{"formula": "Ga6Mg4Se13", "sg": "#217", "xc": "r2SCAN+rVV10", "atomic volume [A^3/atom]": 28.5}
{"formula": "Ag2BiCu4O8", "sg": "I4/mmm", "xc": "r2SCAN", "atomic volume [A^3/atom]": 14.4}